Computed values

At the r2SCAN+rVV10 level, Ba2In5As5 [Pnma] shows an average net Bader charge per Ba atom of 1.38 e, an average net Bader charge per In atom of 0.59 e and an average net Bader charge per As atom of -1.14 e.

According to r²SCAN, HfTiTaPd [P4mm] has a density ρ of 12.1 g/cm^3.

At the r2SCAN+rVV10 level, Ba2RhPdBi4 [Amm2] shows a density of states at the Fermi level with spin-orbit coupling of 0.38 per eV per atom.

At the r2SCAN+rVV10 level, Na2U3Po6 [C2/m] shows a density of states at the Fermi level with spin-orbit coupling of 0.40 per eV per atom.

At the r²SCAN level, GdYB8 [Cmmm] shows a plasma frequency of 3.00 eV, an rms Fermi velocity ⟨v_F²⟩^(1/2) of 5.96 ×10⁵ m/s, a product of resistivity and mean free path of 34.6 ×10⁻¹⁶ Ω m², a minimum plasma frequency of 2.52 eV, a plasma frequency along the direction where it is highest of 3.79 eV and a resistivity–mean free path product along the best axis of 22.2 ×10⁻¹⁶ Ω m².

At the r²SCAN level, ordered Mg0.5Hg0.25Cd0.25S [I-42m] shows a principal EFG component Vzz at the Mg site of 0.39 ×10²¹ V/m², a quadrupole asymmetry parameter for magnesium of 0.00, a Mg NQCC (absolute value) of 1.89 MHz, a highest pure quadrupole resonance frequency of magnesium of 0.567 MHz, a principal EFG component Vzz at the Cd site of -1.82 ×10²¹ V/m² and a quadrupole asymmetry parameter for cadmium of 0.00.

According to r²SCAN, Rb2TiF6 [P6_3mc] has a dNN(Ti–F) of 1.87 Å and a dNN(Rb–F) of 2.94 Å.

At the r²SCAN level, Ca2Ag7Al3 [P2/m] shows a small-sphere absorption in water over the 400–700 nm range of 31 μm²/μm³ and a small-sphere absorption in water over the 700–1350 nm range of 3.5 μm²/μm³.

At the r²SCAN level, Sr(AsF6)2 [Pm-3m] shows an energy above hull (E_hull) of 93 meV/atom, an atomization energy per atom of 3.84 eV/atom and a density ρ of 3.24 g/cm^3.

According to r2SCAN+rVV10, C8H13ClN4O3 [C2] has an average volume of carbon atoms by Bader partitioning of 7.4 Å^3, an average volume of hydrogen atoms by Bader partitioning of 4.4 Å^3, an average volume of oxygen atoms by Bader partitioning of 17.3 Å^3, an average volume of nitrogen atoms by Bader partitioning of 13.3 Å^3 and an average volume of chlorine atoms by Bader partitioning of 32.8 Å^3.

According to r²SCAN, TaNiPd6 [I4/mmm] has an E_form of -0.30 eV/atom.

At the r²SCAN level, MnNi5Al4 [P4/mmm] shows an average net Bader charge per Mn atom of 0.61 e, an average net Bader charge per Ni atom of -1.61 e and an average net Bader charge per Al atom of 1.87 e.

At the r2SCAN+U+rVV10 level, MnAl2I8 [C2/m] shows a largest spin magnetic moment in an atom-centered sphere of 4.62 μB.

At the r2SCAN+rVV10 level, Y2MgTe3 [R-3c] shows a ρλ along the worst axis of 35.0 ×10⁻¹⁶ Ω m².

According to r²SCAN, ZrTa14Nb [Cmmm] has a principal EFG component Vzz at the Zr site of -1.87 ×10²¹ V/m², a quadrupole asymmetry parameter for zirconium of 0.70, a Zr NQCC (absolute value) of 7.95 MHz, a highest pure quadrupole resonance frequency of zirconium of 2.21 MHz, a principal EFG component Vzz at the Nb site of 2.70 ×10²¹ V/m² and a quadrupole asymmetry parameter for niobium of 0.69.

At the r2SCAN+rVV10 level, C20H32CoN10O8 [P-1] shows an electron density-of-states effective mass of 12 m_0, a conduction-band effective DOS at 300 K of 1e+21 per cm³, a splitting between the lowest CB and the next like-spin CB of 0.79 eV, an absolute energy difference between the majority- and minority-spin conduction band edges of 0.81 eV, a hole DOS mass mdh of 15 m_0 and a Nv at 300 K of 1.4e+21 per cm³.